DFT results

| Compound | Space group | Case | Theory | Remark | Result |
|---|---|---|---|---|---|
| tetragonal BeMgSi₂P₄ | I4̄ | gallium substituting for silicon (site 1 of 2), 1 in every 10 substituted | DFT-r2SCAN | - | lattice constant a 5.352 angstrom; c 10.52 angstrom; average distance from the dopant site to its 4 nearest neighbors 2.340 angstrom; per-atom volume change ΔV/V_0 0.579 % |
| tetragonal Cu₈Sb | I4/mmm | neutral interstitial hydrogen atom, 27-atom simulation cell, Cu-rich chemical potentials | DFT-HSE06 | doubtful: it includes the strain energy of another functional's geometry | formation energy E_f 0.4 eV |
| TlSe-type In₀.₅Ga₀.₅Te | - | silicon substituting for gallium, 1 in every 8 substituted | DFT-PBEsol | - | substitutional energy 1.0 eV |
| tetragonal ordered Ba₀.₈Sr₀.₂Zn | P4/mmm | - | DFT-HSE06 | - | density of electronic states g(E) within roughly 0.2 eV on either side of the Fermi level 0.696 states/eV per atom |